amorphous Ga-Zn-O with Ga:Zn = 1:1, Zn atom (bonded to 5 O; 2.95 Å from the defect) at interstitial H (charge -1; as a hydroxyl; nearest metals Zn at 2.3 Å, Zn at 2.4 Å, Ga at 2.6 Å, Zn at 2.9 Å and Ga at 2.9 Å) by HSE06 on r2SCAN geometries (remark: such values missed their lab check; a learned potential made the glass; metals trap two of the electrons; includes a lasting rearrangement of the glass) => quadrupole coupling C_Q of ⁶⁷Zn -17.6 MHz